Calculated properties

formula & symmetry & system & measured & method & remark & result \\
\hline
Ge2Nb3C3Sn2 & R3m & - & - & DFT (LDA) & - & calculated band gap 0.00 eV \\
Fe7Pt & Im-3m & on the lattice of Fe7Co & - & WC & - & density of states within about 0.2 eV of the Fermi level 1.122 states/eV per atom; spin polarisation near the Fermi level 2.72 %; largest spin moment on one atom 2.186 μB \\
TiVSi$_2$ & Cmmm & using the HfTiSi$_2$ cell parameters & - & LAK & - & density of states within about 0.2 eV of the Fermi level 0.708 states/eV per atom \\
Ge2SSe & - & sheet & - & DFT-PBEsol & - & mean in-plane Young's modulus of the sheet 43.35 N/m \\
TiSiC$_2$ & P6$_3$mc & ε$_{biax}$ = -1% in the (0001) plane & - & DFT-PBE & - & lattice constant a 3.205 Å; lattice constant c 10.51 Å; density 3.550 g/cm³; mean distance to the nearest neighbour 1.921 Å; shortest distance from C to its first shell of neighbours 1.888 Å; longest distance from C to its first shell of neighbours 2.121 Å \\
InBAlAs3 & Imm2 & - & - & DFT-PBEsol & - & density 4.951 g/cm³; mean distance to the nearest neighbour 2.336 Å; lattice constant a 3.823 Å; lattice constant b 3.848 Å; lattice constant c 17.21 Å; mean distance from the B site to its 4 nearest neighbours 2.214 Å \\
α-quartz SiO2 & P3221 & +1% biaxial strain in the (0001) plane, other dimensions held & - & DFT-r2SCAN & doubtful: the differences between the cells may be largely numerical noise or rounding & hole mass (harmonic mean over directions) 3.247 m_e \\
AlGaZnSe$_4$ & I$\bar{4}$ & - & - & DFT-PBEsol & - & mean electron effective mass 0.16 electron masses \\
Al$_2$FeScO$_6$ & P$\bar{3}$m1 & - & - & rSCAN & not the ground state & largest spin moment on one atom 4.169 μB \\
Ni$_4$Pd$_2$PtMn & Pmmm & - & - & MACE-MPA-0 (machine-learned potential) & - & volume 13.1 Å³ per atom \\
PdNi & P$\bar{6}$m2 & - & - & DFT-PBEsol & - & bulk modulus 206 GPa \\
ordered In$_{0.5}$Ga$_{0.5}$S & P$\bar{6}$m2 & ε$_{biax}$ = +2% in the (0001) plane & - & PET-OMAD-S+D3(BJ) (machine-learned potential) & - & energy relative to the unstrained cell 5.910 meV/atom; mean in-plane stress, positive in tension 2.083 GPa \\
ordered In$_{0.5}$Ga$_{0.5}$S$_{0.5}$Se$_{0.5}$ & R3m & ε$_{biax}$ = +0.8% in the (0001) plane & - & PBE+D3 & - & volume 26.2 Å³ per atom \\
Cd5Se2Te3 & Cm & - & - & DFT-r2SCAN & - & hole mass (harmonic mean over directions) 0.217 m_e \\
BaNbSb2 & I4/mmm & - & - & SevenNet-l3i5 (machine-learned potential) & - & formation energy -0.53 eV per atom \\
PbLi$_2$GeS$_4$ & C2/m & - & PbLi2GeS4 (tetragonal, I-42m): density = 4.244 g/cm³ (173 K, calculated from X-ray cell) & DFT-PBE & - & density 4.194 g/cm³; mean distance to the nearest neighbour 2.489 Å; lattice constant a 12.52 Å; lattice constant b 3.701 Å; lattice constant c 7.254 Å; β of the conventional cell 96.45 ° \\